MgPd2Cu, slab model of the (110) surface, about 11 Å thick, with manganese in place of the outermost copper / vdW-DF / work function φ: 4.06 eV